First-principles data

orthorhombic Au2Ag2La [Immm] by r2SCAN+SOC (remark: doubtful: the cell and its end members may not have kept one structure) -> mixing energy relative to LaAu4 and LaAg4 in the I4/mmm structure -49.88 meV atom⁻¹
LaAg3Au [Imm2] by HSE (remark: doubtful: the cell and its end members may not have kept one structure) -> mixing energy relative to LaAu4 and LaAg4 in the I4/mmm structure -22.34 meV atom⁻¹